First-principles data

LDA gives tetragonal (P42/nmc) ZrO2 with Si on 6.25% of the cation sites (clamped to the polar phase's (111) plane at +3% biaxial strain, in its own lowest orientation, one quasi-random Zr30Si2O64 cell) (remark: not checked against measurements; the tetragonal cell is distorted, and is tetragonal only on average) a direction-averaged optical permittivity of 5.33.
r²SCAN gives Ce-doped t-HfO2 (P42/nmc, 6.25% Ce on cation sites) (film constrained in plane to the (111) net of the polar phase, biaxially strained by +2%, own lowest-energy orientation, alloy modeled by one Hf30Ce2O64 SQS) (remark: not checked against measurements; the tetragonal cell is distorted, and is tetragonal only on average) a direction-averaged optical permittivity of 4.85.
HSE gives O-deficient, Ca-doped monoclinic ZrO2 (P21/c), 3.12% of cation sites holding Ca and 1.56% of O sites empty for charge neutrality (zero pressure, one Zr31CaO63 SQS) (remark: not checked against measurements) a direction-averaged optical permittivity of 4.45.
HSE predicts that m-Hf0.5Zr0.5O2 (space group P21/c) with substitutional Al at 12.5% and Si at 6.25% of cation sites plus charge-compensating vacancies at 3.12% of O sites (zero pressure, one Hf13Zr13Al4Si2O62 SQS) (remark: not checked against measurements) has a direction-averaged optical permittivity of 4.08.
HSE gives Gd/F co-substituted polar orthorhombic Hf0.5Zr0.5O2, Gd at 6.25% of the cation sublattice and F at 3.12% of the anion sublattice (zero pressure, one Hf15Zr15Gd2O62F2 SQS) (remark: not checked against measurements) a direction-averaged optical permittivity of 4.46.
LDA predicts that Ba-doped tetragonal (P42/nmc) Hf0.5Zr0.5O2 with Ba on 3.12% of cation sites and compensating vacancies on 1.56% of O sites (zero pressure, one Zr16Hf15BaO63 SQS) (remark: not checked against measurements; the tetragonal cell is distorted, and is tetragonal only on average) has a direction-averaged optical permittivity of 5.36.
LDA predicts that monoclinic (P21/c) ZrO2 with Ti on 6.25% of the cation sites (stress-free, one quasi-random Zr30Ti2O64 cell) (remark: not checked against measurements) has a direction-averaged optical permittivity of 5.43.
LDA predicts that La,Ce-codoped polar orthorhombic (Pca2_1) Hf0.5Zr0.5O2 with La on 12.5% and Ce on 6.25% of the cation sites and compensating vacancies on 3.12% of the O sites (zero pressure, one Hf13Zr13La4Ce2O62 SQS) (remark: not checked against measurements; the polar phase is strongly distorted) has a direction-averaged optical permittivity of 5.42.
HSE gives yttrium and tungsten co-doped tetragonal-phase ZrO2 (P42/nmc), at 12.5% and 6.25% of cation sites, respectively (zero pressure, one Zr26Y4W2O64 SQS) (remark: not checked against measurements; the tetragonal cell is distorted, and is tetragonal only on average) a direction-averaged optical permittivity of 4.65.
LDA gives tetragonal (P42/nmc) HfO2 with Sc on 12.5% of the cation sites and Ta on 12.5% of the cation sites (stress-free, one quasi-random Hf24Sc4Ta4O64 cell) (remark: not checked against measurements; the tetragonal cell is distorted, and is tetragonal only on average) a direction-averaged optical permittivity of 5.28.
GGA-PBEsol predicts that Sb-doped tetragonal (P42/nmc) HfO2 with Sb on 18.8% of cation sites and compensating vacancies on 4.69% of O sites (zero pressure, one Hf26Sb6O61 SQS) (remark: not checked against measurements; the tetragonal cell is distorted, and is tetragonal only on average) has a direction-averaged optical permittivity of 5.47.
LDA predicts that polar o-HfO2 co-doped on the cation sublattice with La (3.12%) and Ta (3.12%) (zero pressure, one Hf30LaTaO64 SQS) (remark: not checked against measurements) has a direction-averaged optical permittivity of 5.19.
LDA predicts that O-deficient, Mn-doped monoclinic ZrO2 (P21/c), 3.12% of cation sites holding Mn and 1.56% of O sites empty for charge neutrality (zero pressure, one Zr31MnO63 SQS) (remark: not checked against measurements) has a direction-averaged optical permittivity of 5.33.
GGA-PBEsol gives monoclinic P21/c Hf0.5Zr0.5O2 doped with 37.5% Sn on the cation sites (zero pressure, one Sn12Hf10Zr10O64 SQS) (remark: not checked against measurements; the monoclinic phase is strongly distorted) a direction-averaged optical permittivity of 5.00.
GGA-PBEsol gives Ge-doped t-HfO2 (P42/nmc, 25% Ge on cation sites) (zero pressure, one Hf24Ge8O64 SQS) (remark: not checked against measurements; the tetragonal cell is distorted, and is tetragonal only on average; the cell is held, and may deform if free) a direction-averaged optical permittivity of 4.99.
GGA-PBEsol gives tetragonal (P42/nmc) Hf0.5Zr0.5O2 with Ce on 12.5% of the cation sites (clamped to the polar phase's (001) plane at 0% biaxial strain, in its own lowest orientation, one quasi-random Hf14Zr14Ce4O64 cell) (remark: not checked against measurements) a direction-averaged optical permittivity of 5.70.
GGA-PBEsol gives Sc-doped tetragonal (P42/nmc) Hf0.5Zr0.5O2 with Sc on 12.5% of cation sites and compensating vacancies on 3.12% of O sites (zero pressure, one Hf14Zr14Sc4O62 SQS) (remark: not checked against measurements) a direction-averaged optical permittivity of 5.31.
r²SCAN+rVV10 gives Dy-doped tetragonal (P42/nmc) Hf0.5Zr0.5O2 with Dy on 6.25% of cation sites and compensating vacancies on 1.56% of O sites (zero pressure, one Hf15Zr15Dy2O63 SQS) (remark: not checked against measurements) a direction-averaged optical permittivity of 4.89.
LDA gives tetragonal (P42/nmc) HfO2 with Sr on 3.12% of the cation sites and compensating vacancies on 1.56% of the O sites (clamped to the polar phase's (111) plane at +3% biaxial strain, in its own lowest orientation, one quasi-random Hf31SrO63 cell) (remark: not checked against measurements; the tetragonal cell is distorted, and is tetragonal only on average) a direction-averaged optical permittivity of 5.08.
LDA predicts that polar o-Hf0.75Zr0.25O2 with 6.25% of the cations replaced by Sr and 3.12% of the O sites left vacant as compensation (zero pressure, one Hf23Zr7Sr2O62 SQS) (remark: not checked against measurements) has a direction-averaged optical permittivity of 5.11.
r²SCAN predicts that tetragonal (P42/nmc) HfO2 with Si on 3.12% of the cation sites and Ti on 3.12% of the cation sites (stress-free, one quasi-random Hf30SiTiO64 cell) (remark: not checked against measurements; the tetragonal cell is distorted, and is tetragonal only on average) has a direction-averaged optical permittivity of 4.71.
HSE predicts that Li-doped tetragonal (P42/nmc) ZrO2 with Li on 6.25% of cation sites and compensating vacancies on 4.69% of O sites (zero pressure, one Zr30Li2O61 SQS) (remark: not checked against measurements; the tetragonal cell is distorted, and is tetragonal only on average) has a direction-averaged optical permittivity of 4.54.
LDA gives Ca-doped tetragonal (P42/nmc) Hf0.5Zr0.5O2 with Ca on 3.12% of cation sites and compensating vacancies on 1.56% of O sites (film constrained in plane to the (001) net of the polar phase, biaxially strained by -1%, own lowest-energy orientation, alloy modeled by one Zr16Hf15CaO63 SQS) (remark: not checked against measurements) a direction-averaged optical permittivity of 5.34.
LDA predicts that Gd-doped tetragonal (P42/nmc) Hf0.5Zr0.5O2 with Gd on 6.25% of cation sites and compensating vacancies on 1.56% of O sites (film constrained in plane to the (111) net of the polar phase, biaxially strained by +3%, own lowest-energy orientation, alloy modeled by one Hf15Zr15Gd2O63 SQS) (remark: not checked against measurements; the tetragonal cell is distorted, and is tetragonal only on average) has a direction-averaged optical permittivity of 5.25.
r²SCAN predicts that Ca-doped tetragonal (P42/nmc) Hf0.5Zr0.5O2 with Ca on 6.25% of cation sites and compensating vacancies on 3.12% of O sites (film constrained in plane to the (111) net of the polar phase, biaxially strained by 0%, own lowest-energy orientation, alloy modeled by one Hf15Zr15Ca2O62 SQS) (remark: not checked against measurements; the tetragonal cell is distorted, and is tetragonal only on average) has a direction-averaged optical permittivity of 4.76.
r²SCAN+rVV10 gives polar orthorhombic (Pca21) Hf0.5Zr0.5O2 with Ge on 9.38% of the cation sites (stress-free, one quasi-random Zr15Hf14Ge3O64 cell) (remark: not checked against measurements) a direction-averaged optical permittivity of 4.82.
r²SCAN predicts that polar orthorhombic (Pca21) Hf0.5Zr0.5O2 with Sn on 12.5% of the cation sites (stress-free, one quasi-random Hf14Zr14Sn4O64 cell) (remark: not checked against measurements) has a direction-averaged optical permittivity of 4.82.
GGA-PBEsol predicts that Sc-doped tetragonal (P42/nmc) Hf0.5Zr0.5O2 with Sc on 6.25% of cation sites and compensating vacancies on 1.56% of O sites (film constrained in plane to the (001) net of the polar phase, biaxially strained by -3%, own lowest-energy orientation, alloy modeled by one Hf15Zr15Sc2O63 SQS) (remark: not checked against measurements) has a direction-averaged optical permittivity of 5.36.
r²SCAN+rVV10 gives La,Ge-codoped polar orthorhombic (Pca2_1) ZrO2 with La on 12.5% and Ge on 6.25% of the cation sites and compensating vacancies on 3.12% of the O sites (zero pressure, one Zr26La4Ge2O62 SQS) (remark: not checked against measurements; the polar phase is strongly distorted; a more distorted form of the stress-free polar phase is lower) a direction-averaged optical permittivity of 4.85.
HSE predicts that tetragonal (P42/nmc) ZrO2 with La on 6.25% of the cation sites and H on 3.12% of the anion sites (stress-free, one quasi-random Zr30La2O62H2 cell) (remark: not checked against measurements) has a direction-averaged optical permittivity of 4.73.
LDA gives Nd-doped tetragonal (P42/nmc) HfO2 with Nd on 6.25% of cation sites and compensating vacancies on 1.56% of O sites (zero pressure, one Hf30Nd2O63 SQS) (remark: not checked against measurements; the tetragonal cell is distorted, and is tetragonal only on average) a direction-averaged optical permittivity of 5.15.
LDA predicts that Al-doped tetragonal (P42/nmc) Hf0.5Zr0.5O2 with Al on 6.25% of cation sites and compensating vacancies on 1.56% of O sites (film constrained in plane to the (001) net of the polar phase, biaxially strained by 0%, own lowest-energy orientation, alloy modeled by one Hf15Zr15Al2O63 SQS) (remark: not checked against measurements; the tetragonal cell is distorted, and is tetragonal only on average) has a direction-averaged optical permittivity of 5.21.